Q: What does r²SCAN+rVV10 give for polar orthorhombic (Pca21) Hf0.5Zr0.5O2 with Cd on 6.25% of the cation sites and compensating vacancies on 3.12% of the O sites (cell relaxed to zero stress, single Hf15Zr15Cd2O62 SQS, all units switched together through Pbcm, oxygen penetrating the cation planes) (remark: this method missed its lab check; real films switch at far lower fields)?
A: The intrinsic coercive field from the path's steepest slope (forward) is 17.4 MV/cm and the intrinsic coercive field from the path's steepest slope (backward) is 17.3 MV/cm.